Simulation summary

crystal	space group	case	expt.	functional	remark	net magnetic moment [μB per atom]
TiMnRuAl	F-43m	-	-	HSE06	-	0.95
(101̄0) CrRh₂ surface	P6̄2m, #189	6.1 Å thick	-	PBEsol	-	0.47
(110) LiTiSi₂O₆ pyroxene surface	-	12.6 Å thick	-	r2SCAN	-	0.10
(010) V₃S₄ surface	C2/m, #12	6.4 Å thick	-	HSE06	not the ground state	1.00
Co2B	I4/mcm	-	saturation moment per atom 0.507 μB (printed per 3d atom)	PBEsol	-	0.59
RbRuF₆	-	(112̄0)-oriented slab, ≈8 Å thick, F → Cl substitution at the outermost F sites	-	PBEsol	-	0.38
(001) Ca₂RhF₈ surface	C2/m, #12	12.7 Å thick	-	HSE06	doubtful: two programs disagree under PBEsol	0.09
TiV₂C₂	-	(112̄0)-oriented slab, approximately 7 Å thick, indexed in the ordered unit cell, with Cr on the outermost Ti sites	-	LDA	-	0.13